Simulation summary

At the HSE06 on r²SCAN geometries level, an O atom (bonded to 2 In and 1 Ga; 3.06 Å from the defect) at interstitial H (charge -1; as a hydroxyl; nearest metals Zn at 2.4 Å, In at 2.5 Å, Zn at 2.5 Å, Zn at 2.9 Å and Ga at 3.1 Å) in low-density a-InGaZnO4 (ρ = 4.75 g/cm³) (remark: such values missed their lab check; a learned potential made the glass; metals trap two of the electrons, and in HSE06 such forms are almost never as stable as charge +1) shows an oxygen-17 quadrupolar coupling C_Q of 5.23 MHz.